[r2SCAN+rVV10//rev-vdW-DF2] the reaction MoH2(EtCp)2* → MoH2(cyclo[C(CHCH3)CHCHCHCH])(EtCp)* + H* on Mo(110) precovered with 1.7 (EtCp) per nm², 1.75 nm² cell (remark: the same calculation in rev-vdW-DF2 missed its lab check on clean surfaces' barriers): energy of the activated complex relative to the reactant in the gas phase = -3.63 eV, ΔETS relative to the clean surface (gas-phase reference for both) = 1.30 eV
[rev-vdW-DF2] dissociation of adsorbed SiH₄ into adsorbed SiH₃ and H on F-precovered Ru(0001) (11.8 F atoms per nm²), in-plane cell area 1.02 nm² (remark: this method missed its lab check on clean surfaces' barriers; the barrier may be too high, as the path starts above the reactants' lowest state; the layer rearranges into a higher form than its reference, and a lower one may exist; a lower path, on which other bonds change too, may exist; the barrier may be too low, as DFT didn't follow the whole path; any barrier to entering the layer is left out): energy of the activated complex relative to the reactant in the gas phase = -0.08 eV
[rev-vdW-DF2] reaction Ir(MeCp)(chd)* → Ir(MeCp)* + chd* on Ir(211) precovered with 7.7 NH per nm², 1.82 nm² cell, chd: 1,3-cyclohexadiene (remark: this method missed its lab check on clean surfaces' barriers; the barrier may be far too high, as the path may not begin at the reactant's lowest pose; a lower path may have been missed; DFT didn't follow the whole path): energy of the activated complex relative to the reactant in the gas phase = 0.20 eV
[optB88-vdW//rev-vdW-DF2] reaction Rh(MeCp)(chd)* → Rh(cyclo[CH2CHCHCHCHCH])(MeCp)* + H* on Rh(111) precovered with 7.6 CO per nm², 1.57 nm² cell, chd: 1,3-cyclohexadiene (remark: the same calculation in rev-vdW-DF2 missed its lab check on clean surfaces' barriers; the barrier may be too high, as the path starts above the reactants' lowest state; any barrier to entering the layer is left out): energy of the activated complex relative to the reactant in the gas phase = -1.42 eV